{"compound": "monoclinic Bi₅S₇", "space_group": "C2/m", "method": "r²SCAN", "volumetric mass density [g/cm^3]": 6.65, "E_hull (compound itself excluded from the hull) [meV atom⁻¹]": 68, "cohesive energy Ec [eV/atom]": 3.02, "density of states at the Fermi level [per eV per atom]": 0.35}
{"compound": "monoclinic Mn₂₄GeSi₇O₃₂F₁₆", "space_group": "Cm", "method": "r²SCAN+U", "volumetric mass density [g/cm^3]": 4.11, "E_hull (compound itself excluded from the hull) [meV atom⁻¹]": -2}